Computed values

Crystal; Case; Method; Remark; Result
surface reaction CH3OH(ads) → CH3(ads) + OH(ads) on C6H6-covered Mo(321) (1.2 C6H6 per nm²); slab area 1.67 × 10⁻¹⁴ cm² per cell; harmonic transition-state theory on optB88-vdW//rev-vdW-DF2; the same calculation in rev-vdW-DF2 missed its lab check on clean surfaces' barriers; "log10 k_fwd (s⁻¹) at 200 °C 6.8; log10 k_fwd (s⁻¹) at 300 °C 8.1; log10 k_fwd (s⁻¹) at 400 °C 9.0; log10 of the reverse rate coefficient in s⁻¹ per surface site at 300 °C, for unit coverages of the reacting species -12.3"
reaction Ru(Me-amd)2(CO)2* → Ru(CH3NC(CH3)NCH2)(Me-amd)(CO)2* + H* on Ru(10-15) precovered with 11.8 H per nm²; 1.69 nm² cell, Me-amd: N,N'-dimethylacetamidinate; harmonic transition-state theory on rev-vdW-DF2; "this method missed its lab check on clean surfaces' barriers; an adsorbed state may be short-lived; may be too fast, as any rise to the separated fragments isn't counted"; "log10 k_fwd (s⁻¹) at 200 °C 5.0; log10 k_fwd (s⁻¹) at 300 °C 6.5; log10 k_fwd (s⁻¹) at 400 °C 7.6"
the reaction Si3H8* → SiH3SiH2SiH2* + H* on Ni/Si-terminated NiSi(111) precovered with 6.9 Cl per nm²; 1.16 nm² cell; harmonic transition-state theory on optB88-vdW//rev-vdW-DF2; "the same calculation in rev-vdW-DF2 missed its lab check on clean surfaces' barriers; an adsorbed state may be short-lived"; "log10 k_fwd (s⁻¹) at 200 °C 8.9; log10 k_fwd (s⁻¹) at 300 °C 9.5; log10 k_fwd (s⁻¹) at 400 °C 10.0"
surface reaction Rh(CH2CHCH2)(CO)2(ads) → Rh(CH2CHCH2)(CO)(ads) + CO(ads) on CH2CHCH2-covered Rh(111) (2.0 CH2CHCH2 per nm²); slab area 1.01 × 10⁻¹⁴ cm² per cell; harmonic transition-state theory on RPBE//rev-vdW-DF2; "no saddle, as the path falls straight to the products; may be too fast, as any rise to the separated fragments isn't counted"; "log10 k_fwd (s⁻¹) at 200 °C 12.6; log10 k_fwd (s⁻¹) at 300 °C 12.5; log10 k_fwd (s⁻¹) at 400 °C 12.5; log10(sr) at 300 °C, with sr the reactive sticking coefficient without blocking by the layer 0.0"